{"compound": "thallium carbonate (Tl2CO3)", "space_group": "C2/m", "system": "(201) surface, outermost layer Tl, subsurface O", "method": "r2SCAN+rVV10", "E_surf [J m-2]": 0.23}
{"compound": "AgBiCu2F8", "space_group": "I422", "system": "(112) surface, ending in F over F, F, F and AgBiCu2, from the bulk band edges", "method": "r²SCAN", "ionisation energy [eV]": 6.89}
{"compound": "titanite-type CaAlTaO5", "system": "(110) surface, outermost layer O, subsurface Ca, from the bulk band edges", "method": "HSE06", "conduction band minimum below the vacuum level [eV]": 2.16}
{"compound": "yttrium carbodiimide (Y2(CN2)3)", "space_group": "C2/m", "system": "N vacancy, Wyckoff 4i, x = 0.31, y = 0, z = 0.67, at equilibrium with the decomposition phases", "method": "r2SCAN with HSE06 band edges", "remark": "further charges may be stable", "formation energy at the VBM for charge state +1 [eV]": -0.29}
{"compound": "CrNiSi", "space_group": "Pnma", "system": "dilute Sb solute", "method": "r²SCAN", "remark": "it replaces Si; with a chemical potential of -0.9 eV for the replaced atom", "enthalpy of solution from the pure element [eV]": 0.69}
{"compound": "O4 Sn1 V1", "space_group": "Cmmm", "system": "(100) surface, outermost layer O, subsurface SnVO2, from the bulk band edges", "method": "HSE06", "conduction band minimum below the vacuum level [eV]": 6.05}
{"compound": "orthorhombic bismuth selenide", "space_group": "Pnma", "system": "F-on-Se substitution, 4c lattice site at (0.22, 0.25, 0.3) in reduced coordinates", "method": "DD-RSH-CAM", "E(+1/0) - E_VBM [eV]": 1.47, "E_CBM - E(+1/0) [eV]": 0.00}
{"compound": "ordered Mn2Ga0.5Al0.5", "space_group": "P-1", "system": "(010) surface, outermost layer a half layer of Al, subsurface Mn", "method": "r²SCAN", "mean tensile surface stress (τ_11 + τ_22)/2 [N/m]": 1.4}
{"compound": "Ag1 Ba1 F1 Se1", "space_group": "P4/nmm", "system": "Ag vacancy", "method": "r2SCAN with HSE06 band edges", "E(0/-1) - E_VBM [eV]": 0.07, "E_CBM - E(0/-1) [eV]": 2.19}
{"compound": "diamond cubic silicon", "system": "B substitutional adjacent to an interstitial Cr atom", "method": "HSE06", "complex binding energy for p-type limit, E_F = E_v (positive = bound) [eV]": 0.59, "complex binding energy for E_F = E_v + E_g/2 (positive = bound) [eV]": 0.51, "complex binding energy for n-type limit, E_F = E_c (positive = bound) [eV]": 0.51, "complex binding energy for neutral pair from neutral constituents (positive = bound) [eV]": 1.65}
{"compound": "DyCu4Au", "space_group": "F-43m", "system": "(100) surface, ending in Dy over 2 Cu", "method": "r²SCAN", "work function Φ [eV]": 2.76}
{"compound": "magnesium silicon phosphide (MgSiP2)", "space_group": "Pna2_1", "system": "Tb-on-Mg substitution", "method": "r2SCAN with HSE06 band edges", "number of unpaired spins in the +1 charge state (4f electrons not counted)": 0.00, "number of unpaired spins in the 0 charge state (4f electrons not counted)": 1}